Task: estimate the rev-vdW-DF2 result for the surface reaction cyclo[C(O)CCHCHCHCCHCH](a) → CHCHCCHCHCHCCO(a) on the Rh(100) facet (remark: this method missed its lab check).
Answer: activation barrier from the adsorbed reactant 0.80 eV

Q: What does RPBE//rev-vdW-DF2 give for the reaction HCOOH* → HCO* + OH* on Ru(10-15) precovered with 1.2 dmpd per nm² (1.69 nm² cell, dmpd: 2,4-dimethylpentadienyl)?
A: The activation barrier from the adsorbed reactant is 0.47 eV and the reverse activation barrier from the separately adsorbed products is 1.26 eV.

Task: estimate the optB88-vdW//rev-vdW-DF2 result for CH₃CH₂OH* dissociation to CH₂CH₂OH* and H* on the Ir(111) surface with 1.9 preadsorbed EtCp ligands per nm² (slab area 1.61 × 10⁻¹⁴ cm² per cell) (remark: the same calculation in rev-vdW-DF2 missed its lab check on clean surfaces' barriers).
Answer: activation barrier from the adsorbed reactant 1.02 eV and reverse activation barrier from the separately adsorbed products 0.90 eV

Task: estimate the optB88-vdW//rev-vdW-DF2 result for *(CH₃)₂NNH₂ → *CH₃N(CH₂)NH₂ + *H on C₆H₆*-precovered Mo(110), 1.7 C₆H₆* nm⁻² (slab area 1.75 × 10⁻¹⁴ cm² per cell) (remark: the same calculation in rev-vdW-DF2 missed its lab check on clean surfaces' barriers).
Answer: activation barrier from the adsorbed reactant 0.46 eV